Computed values

rhombohedral BaBiO3 (space group R-3), -2% uniaxial strain along [0001]
functional: DFT-HSE06
computed electronic band gap: 1.04 eV

Ag2AsOF5 (space group Imm2)
functional: DFT-HSE06
volume: 17.9 A^3/atom